Calculated properties

With DFT-r2SCAN, we obtain for a Zn atom (bonded to 4 O; to 5 O without the defect; 3.42 Å from the defect) at an O vacancy holding one H (charge -1; as H on metal; the missing O was bonded to 2 In, 1 Ga and 1 Zn; nearest metals Zn at 1.6 Å, In at 2.0 Å, In at 2.7 Å, Ga at 3.3 Å and Zn at 3.4 Å) in amorphous InGaZnO4 with a low mass density of 5.53 g cm⁻³ (remark: such values missed their lab check; a learned potential made the glass; metals trap two of the electrons, and in HSE06 such forms are almost never as stable as charge +1; includes a lasting rearrangement of the glass; the sign means little, as η is near 1) a ⁶⁷Zn quadrupole coupling C_Q (eQV_zz/h) of -20.7 MHz and an EFG asymmetry parameter η of 0.90.